DFT results

SrBa2S3, (100) slab, ~11 Å slab cut parallel to {110} of the cubic parent structure, with Pb occupying the outermost Ba sites / HSE06 / calculated minimum direct band gap 1.634 eV
orthorhombic Pd2Ta [No. 71], Ag_Pd, 1/18 substitution / r2SCAN / substitution energy 1.16 eV